Computed values

ωB97M-V/SMD//B3LYP-D4 with no outer waters predicts that the aqueous conversion of [RuO(C3H2O4)(H2O)3] (octahedral, triplet, ligand bound by 2 carboxyl O) to [Ru(C3H2O4)(OH)2(H2O)] (trigonal bipyramidal, singlet, ligand bound by 2 carboxyl O) (balanced by liquid water; ligand, in any protonation state: malonate) (remark: not checked against measurements) has a standard Gibbs energy change at 25 °C of 22.0 kJ/mol.

PBE0-D3(BJ)/SMD//B3LYP-D4 with no outer waters predicts that the aqueous conversion of [Fe(C2HO4)(H2O)4]⁺ (octahedral, quintet, ligand bound by 2 carboxyl O, protonated at carboxyl O) to [Fe(C2HO4)(H2O)5]⁺ (octahedral, quintet, ligand bound by 1 carboxyl O, protonated at carboxyl O) (balanced by liquid water; ligand, in any protonation state: oxalate) (remark: not checked against measurements) has a standard Gibbs energy change at 25 °C of 14.5 kJ/mol.

LC-ωPBE-D3(BJ)/SMD//B3LYP-D4 with no outer waters predicts that the aqueous conversion of [Cu(C3H4N2)2(OH)(H2O)2]⁺ (square pyramidal, doublet, ligand bound by 2 ring N, protonated at ring N ×2) to [Cu(C3H4N2)2(OH)(H2O)]⁺ (square planar, doublet, ligand bound by 2 ring N, protonated at ring N ×2) (balanced by liquid water; ligand, in any protonation state: imidazole) (remark: not checked against measurements) has a standard Gibbs energy change at 25 °C of -2.7 kJ/mol.

LC-ωPBE-D3(BJ)/SMD//B3LYP-D4 with no outer waters predicts that the aqueous conversion of [Y(C4H5O6)(H2O)6]²⁺ (dodecahedral, singlet, ligand bound by 1 alcohol OH and 1 carboxyl O, protonated at alcohol O, carboxyl O and coordinated alcohol O) to [Y(C4H5O6)(H2O)7]²⁺ (dodecahedral, singlet, ligand bound by 1 carboxyl O, protonated at alcohol O ×2 and carboxyl O) (balanced by liquid water; ligand, in any protonation state: L-tartrate) (remark: not checked against measurements) has a standard Gibbs energy change at 25 °C of 30.3 kJ/mol.

LC-ωPBE-D3(BJ)/SMD//B3LYP-D4 with no outer waters predicts that the aqueous conversion of [Y(HSO4)(H2O)8]²⁺ (tricapped trigonal prismatic, singlet, ligand bound by 1 sulfuryl O, protonated at sulfuryl O) to [Y(HSO4)(H2O)7]²⁺ (dodecahedral, singlet, ligand bound by 1 sulfuryl O, protonated at sulfuryl O) (balanced by liquid water; ligand, in any protonation state: sulfate) (remark: not checked against measurements) has a standard Gibbs energy change at 25 °C of -21.2 kJ/mol.

r²SCAN-D4/SMD//B3LYP-D4 with no outer waters gives the aqueous conversion of [Ni(HO2)(H2O2)(O2)(H2O)3] (octahedral, quartet, ligand bound by 2 O and 1 OH, protonated at O ×2 and coordinated O) to [Ni(HO2)(H2O2)(O2)(H2O)2] (octahedral, doublet, ligand bound by 3 O and 1 OH, protonated at O ×2 and coordinated O) (balanced by liquid water; ligand, in any protonation state: peroxide) (remark: not checked against measurements; a ligand is largely a radical, so the oxidation state is only formal) a standard Gibbs energy change at 25 °C of 23.5 kJ/mol.

LC-ωPBE-D3(BJ)/SMD//B3LYP-D4 with no outer waters gives the aqueous conversion of [TaO(C6H8N3O2)(OH)2] (distorted octahedral, singlet, ligand bound by 1 amine N, 1 carboxyl O and 1 ring N, protonated at ring N) to [TaO(C6H8N3O2)(OH)2(H2O)] (octahedral, singlet, ligand bound by 1 amine N and 1 carboxyl O, protonated at ring N) (balanced by liquid water; ligand, in any protonation state: L-histidinate) (remark: not checked against measurements) a standard Gibbs energy change at 25 °C of 23.5 kJ/mol.

ωB97M-V/SMD//B3LYP-D4 with 12 explicit outer waters and a learned potential's vibrations gives the aqueous conversion of [Zr(C3H2O4)(OH)(H2O)4]⁺ (capped trigonal prismatic, singlet, ligand bound by 2 carboxyl O) to [Zr(C3H2O4)(OH)(H2O)5]⁺ (dodecahedral, singlet, ligand bound by 2 carboxyl O) (balanced by liquid water; ligand, in any protonation state: malonate) (remark: not checked against measurements; unsure by about 10 kJ/mol) a standard Gibbs energy change at 25 °C of 9.0 kJ/mol.

PBE0-D3(BJ)/SMD//B3LYP-D4 with no outer waters gives the aqueous conversion of [Pt(C2H6NO)(H2O)2]⁺ (square planar, singlet, ligand bound by 1 alcohol O and 1 amine N) to [Pt(C2H7NO)(OH)(H2O)2]⁺ (square planar, singlet, ligand bound by 1 amine N, protonated at alcohol O) (balanced by liquid water; ligand, in any protonation state: ethanolamine) (remark: not checked against measurements) a standard Gibbs energy change at 25 °C of 11.2 kJ/mol.

LC-ωPBE-D3(BJ)/SMD//B3LYP-D4 with no outer waters predicts that the aqueous conversion of [Ce(C5H7NO4)(H2O)5]⁺ (square antiprismatic, doublet, ligand bound by 1 amine N and 2 carboxyl O) to [Ce(C5H7NO4)(H2O)6]⁺ (tricapped trigonal prismatic, doublet, ligand bound by 1 amine N and 2 carboxyl O) (balanced by liquid water; ligand, in any protonation state: L-glutamate) (remark: not checked against measurements) has a standard Gibbs energy change at 25 °C of 12.2 kJ/mol.

LC-ωPBE-D3(BJ)/SMD//B3LYP-D4 with no outer waters gives the aqueous conversion of [Fe(C7H5O2)(H2O)5]²⁺ (octahedral, sextet, ligand bound by 1 carboxyl O) to [Fe(C7H6O2)(OH)(H2O)4]²⁺ (octahedral, sextet, ligand bound by 1 carboxyl O, protonated at carboxyl O) (balanced by liquid water; ligand, in any protonation state: benzoate) (remark: not checked against measurements) a standard Gibbs energy change at 25 °C of 1.4 kJ/mol.

ωB97M-V/SMD//B3LYP-D4 with no outer waters gives the aqueous conversion of [Bi(C2H3O2)(OH)(H2O)4]⁺ (pentagonal pyramidal, singlet, ligand bound by 1 carboxyl O) to [Bi(C2H3O2)(OH)(H2O)3]⁺ (pentagonal pyramidal, singlet, ligand bound by 2 carboxyl O) (balanced by liquid water; ligand, in any protonation state: acetate) (remark: not checked against measurements) a standard Gibbs energy change at 25 °C of -13.7 kJ/mol.

ωB97M-V/SMD//B3LYP-D4 with 12 explicit outer waters and a learned potential's vibrations predicts that the aqueous conversion of [RuOF4(OH)]⁻ (octahedral, singlet) to [RuOF4(OH)]⁻ (octahedral, triplet) (remark: not checked against measurements; unsure by about 10 kJ/mol; a closed shell was kept, though an open one is lower) has a standard Gibbs energy change at 25 °C of 27.0 kJ/mol.

LC-ωPBE-D3(BJ)/SMD//B3LYP-D4 with no outer waters gives the aqueous conversion of [Mo(C2O4)(OH)2(H2O)2] (distorted octahedral, triplet, ligand bound by 2 carboxyl O) to [MoO(C2O4)(H2O)3] (octahedral, singlet, ligand bound by 2 carboxyl O) (balanced by liquid water; ligand, in any protonation state: oxalate) (remark: not checked against measurements) a standard Gibbs energy change at 25 °C of 12.6 kJ/mol.

LC-ωPBE-D3(BJ)/SMD//B3LYP-D4 with no outer waters gives the aqueous conversion of [Ba(C2H5O7P2)(H2O)6]⁻ (distorted dodecahedral, singlet, ligand bound by 2 phosphoryl O, protonated at alcohol O and phosphoryl O) to [Ba(C2H5O7P2)(H2O)5]⁻ (dodecahedral, singlet, ligand bound by 3 phosphoryl O, protonated at alcohol O and phosphoryl O) (balanced by liquid water; ligand, in any protonation state: 1-hydroxyethane-1,1-diphosphonate) (remark: not checked against measurements) a standard Gibbs energy change at 25 °C of -9.4 kJ/mol.

LC-ωPBE-D3(BJ)/SMD//B3LYP-D4 with no outer waters predicts that the aqueous conversion of [Zr(C9H6NO)(OH)(H2O)4]²⁺ (distorted pentagonal bipyramidal, singlet, ligand bound by 1 phenolic O and 1 ring N) to [Zr(C9H7NO)(OH)2(H2O)3]²⁺ (octahedral, singlet, ligand bound by 1 phenolic O, protonated at ring N) (balanced by liquid water; ligand, in any protonation state: 8-hydroxyquinolinate) (remark: not checked against measurements) has a standard Gibbs energy change at 25 °C of -2.8 kJ/mol.

PBE0-D3(BJ)/SMD//B3LYP-D4 with no outer waters predicts that the aqueous conversion of [Te(C4H3O6)(OH)4]⁻ (octahedral, singlet, ligand bound by 2 alcohol O, protonated at carboxyl O) to [TeO(C4H4O6)(OH)3]⁻ (octahedral, singlet, ligand bound by 2 alcohol O, protonated at carboxyl O ×2) (balanced by liquid water; ligand, in any protonation state: L-tartrate) (remark: not checked against measurements) has a standard Gibbs energy change at 25 °C of 6.6 kJ/mol.

PBE0-D3(BJ)/SMD//B3LYP-D4 with no outer waters gives the aqueous conversion of [Ce(C6H5O7)(OH)(H2O)4] (square antiprismatic, singlet, ligand bound by 1 alcohol O and 2 carboxyl O, protonated at carboxyl O) to [Ce(C6H5O7)(OH)(H2O)2] (octahedral, singlet, ligand bound by 1 alcohol O and 2 carboxyl O, protonated at carboxyl O) (balanced by liquid water; ligand, in any protonation state: citrate) (remark: not checked against measurements) a standard Gibbs energy change at 25 °C of 1.5 kJ/mol.

PBE0-D3(BJ)/SMD//B3LYP-D4 with no outer waters gives the aqueous conversion of [Ba(C2H3O2)(H2O)8]⁺ (tricapped trigonal prismatic, singlet, ligand bound by 1 carboxyl O) to [Ba(C2H3O2)(H2O)7]⁺ (tricapped trigonal prismatic, singlet, ligand bound by 2 carboxyl O) (balanced by liquid water; ligand, in any protonation state: acetate) (remark: not checked against measurements) a standard Gibbs energy change at 25 °C of -4.3 kJ/mol.

ωB97M-V/SMD//B3LYP-D4 with no outer waters predicts that the aqueous conversion of [Cd(C4H4O6)(OH)(H2O)2]⁻ (distorted octahedral, singlet, ligand bound by 2 alcohol OH and 1 carboxyl O, protonated at coordinated alcohol O ×2) to [Cd(C4H4O6)(OH)(H2O)]⁻ (tetrahedral, singlet, ligand bound by 1 alcohol OH and 1 carboxyl O, protonated at alcohol O and coordinated alcohol O) (balanced by liquid water; ligand, in any protonation state: L-tartrate) (remark: not checked against measurements) has a standard Gibbs energy change at 25 °C of 10.1 kJ/mol.

r²SCAN-D4/SMD//B3LYP-D4 with no outer waters gives the aqueous conversion of [Pd(CH2N5)(CH3N5)(OH)(H2O)] (square planar, singlet, ligand bound by 2 ring N, protonated at ring N) to [Pd(CH2N5)2(H2O)2] (square planar, singlet, ligand bound by 2 ring N) (balanced by liquid water; ligand, in any protonation state: 5-aminotetrazolate) (remark: not checked against measurements) a standard Gibbs energy change at 25 °C of 5.9 kJ/mol.

PBE0-D3(BJ)/SMD//B3LYP-D4 with no outer waters gives the aqueous conversion of [Co(C2H4NO2)(OH)(H2O)3]⁺ (octahedral, singlet, ligand bound by 1 amine N and 1 carboxyl O) to [Co(C2H4NO2)(OH)(H2O)3]⁺ (octahedral, quintet, ligand bound by 1 amine N and 1 carboxyl O) (ligand, in any protonation state: glycinate) (remark: not checked against measurements) a standard Gibbs energy change at 25 °C of 0.9 kJ/mol.

PBE0-D3(BJ)/SMD//B3LYP-D4 with no outer waters predicts that the aqueous conversion of [Hf(C6H12NO3)(OH)(H2O)2] (capped octahedral, singlet, ligand bound by 3 alcohol O and 1 amine N) to [Hf(C6H13NO3)(OH)2] (octahedral, singlet, ligand bound by 2 alcohol O, 1 alcohol OH and 1 amine N, protonated at coordinated alcohol O) (balanced by liquid water; ligand, in any protonation state: triethanolamine) (remark: not checked against measurements) has a standard Gibbs energy change at 25 °C of -5.0 kJ/mol.

r²SCAN-D4/SMD//B3LYP-D4 with no outer waters predicts that the aqueous conversion of [Zr(C2H4NO2)(C2H5NO2)(OH)(H2O)3]²⁺ (pentagonal bipyramidal, singlet, ligand bound by 1 amine N and 2 carboxyl O, protonated at amine N) to [Zr(C2H5NO2)2(OH)2(H2O)3]²⁺ (pentagonal bipyramidal, singlet, ligand bound by 2 carboxyl O, protonated at amine N ×2) (balanced by liquid water; ligand, in any protonation state: glycinate) (remark: not checked against measurements) has a standard Gibbs energy change at 25 °C of 21.0 kJ/mol.